Computed values

compound & symmetry & system & functional & result \\
\hline
Gd2S3-type Y2O3 & Pnma & - & DFT (r2SCAN) & square root of the per-axis mean-square displacement (MSD) of Y at 0 K 0.035 Å; square root of the per-axis mean-square displacement (MSD) of O at 0 K 0.057 Å \\
tetragonal dimagnesium cobalt pentahydride & - & n-type carriers & HSE06 with spin–orbit coupling & Seebeck coefficient α for a doping density of 1e+18/cm³ at 600 K -608 μV K⁻¹; Seebeck coefficient α for a doping density of 1e+19/cm³ at 600 K -410 μV K⁻¹; Seebeck coefficient α for a doping density of 1e+20/cm³ at 600 K -219 μV K⁻¹; Seebeck coefficient α for a doping density of 1e+21/cm³ at 600 K -74 μV K⁻¹ \\